Computed values

r²SCAN+rVV10 run on short-circuited TiN(111)/ZrO2(001)/TiN(111) capacitor with a polar Pca2_1 film and Ti-terminated electrodes, 8 cation planes thick, rock-salt TiN strained to fit the film, abrupt single-domain model, polarization counted from cubic fluorite, with 1/2 O added and 1/2 H added for each outermost cation at its top interface, polarized away from the top interface, planes counted from the interface that the polarization points away from (remark: not checked against measurements) finished: mean cation Bader charge in cation plane 1 = 2.61 e, mean cation Bader charge in cation plane 2 = 2.68 e, mean cation Bader charge in cation plane 3 = 2.68 e, mean cation Bader charge in cation plane 4 = 2.68 e, mean cation Bader charge in cation plane 5 = 2.68 e, mean cation Bader charge in cation plane 6 = 2.67 e
DD-PBE0 on HSE06 geometries run on monoclinic HfO2, N_O–Nb_Hf center, charge +1, spin 1/2, on the O site with 3 Hf at a mean 2.08 Å, about C1 symmetry, nucleus: N with 1 Nb at 2.01 Å and 2 Hf at 2.17 to 2.23 Å, part of the defect and with the most spin (remark: this charge is never the stable one) finished: isotropic ¹⁴N hyperfine coupling a = 18.1 MHz, axial ¹⁴N hyperfine coupling b (A∥ = a + 2b) = 36.0 MHz, quadrupole coupling eQVzz/h of ¹⁴N = 6.09 MHz, net spin on the atom (in its Voronoi cell) = 0.827 electrons
r²SCAN+rVV10 on rescaled rev-vdW-DF2 geometries run on outward diffusion of O at the Ni/Si-terminated NiSi(010) surface, axes b < a < c, the most weakly bound atom of an adsorbed layer of 5.2 O atoms/nm² (3 per cell), with the others left on the surface, from its most stable site up to 2.15 Å deep to that on the surface (remark: not checked against measurements; a whole plane shifted sideways, so it may depend on the slab's size; metastable, as a structure with a displaced host atom lies lower; a lower route may have been missed) finished: overall barrier (without zero-point energy) = 0.39 eV
r2SCAN meta-GGA run on low-density non-crystalline InGaZnO4 (mass density 4.75 g/cm³), Zn atom (bonded to 3 O; to 5 O without the defect; 2.56 Å from the defect) at an O vacancy holding two H (charge 0; as two H on metals; the missing O was bonded to 2 In, 1 Ga and 1 Zn; nearest metals In at 2.0 Å, Ga at 2.3 Å, Zn at 2.6 Å, In at 2.6 Å and Zn at 3.5 Å) (remark: such values missed their lab check; a learned potential made the glass; includes a lasting rearrangement of the glass) finished: quadrupole coupling C_Q of ⁶⁷Zn = -44.4 MHz, field-gradient asymmetry η = 0.88